{"formula": "Pd3TeS5", "sg": "Cm", "xc": "SCAN+rVV10", "average volume per atom [Å^3/atom]": 19}
{"formula": "PtBiTe", "sg": "Pmn21", "xc": "HISS", "average volume per atom [Å^3/atom]": 26}
{"formula": "RuIrGe2", "sg": "Pmc21", "xc": "vdW-DF2", "average volume per atom [Å^3/atom]": 17}
{"formula": "Nb5In", "sg": "P4/mmm", "case": "under biaxial strain of +3.6% in the (001) plane", "xc": "PBEsol", "average volume per atom [Å^3/atom]": 19}
{"formula": "HfCl3Br", "sg": "Pmn21", "xc": "rVV10", "average volume per atom [Å^3/atom]": 32}
{"formula": "WRuAl2", "sg": "I4/mmm", "xc": "LDA", "average volume per atom [Å^3/atom]": 14}
{"formula": "MgNiP", "sg": "P4/nmm", "xc": "HSE06", "average volume per atom [Å^3/atom]": 14}
{"formula": "Pd2CuSn4", "sg": "R-3m", "case": "at p = 2 GPa", "xc": "PBEsol", "average volume per atom [Å^3/atom]": 20}